## isolated Pt_ad on Cu(110) (biaxial tension, ε = 3%)
transition-state theory on PBEsol with r2SCAN+rVV10's prefactor results
remark: not checked against measurements; the adatom is metastable, as it's lower once it enters or rearranges the surface; the prefactor is assumed, and may be tenfold off
single-path rate of place exchange between adatom and surface atom at 25 °C: 480000 s⁻¹
single-path rate of place exchange between adatom and surface atom at 100 °C: 1e+07 s⁻¹
single-path rate of place exchange between adatom and surface atom at 250 °C: 3.2e+08 s⁻¹
single-path rate of place exchange between adatom and surface atom at 400 °C: 2.2e+09 s⁻¹

## Pt/Ir(100) (single adatom)
transition-state theory on r2SCAN+rVV10 results
remark: this method missed its lab check on barriers; the prefactor is assumed, and may be tenfold off
single-path rate of place exchange between adatom and surface atom at 25 °C: 3.9e-06 s⁻¹
single-path rate of place exchange between adatom and surface atom at 100 °C: 0.014 s⁻¹
single-path rate of place exchange between adatom and surface atom at 250 °C: 160 s⁻¹
single-path rate of place exchange between adatom and surface atom at 400 °C: 29000 s⁻¹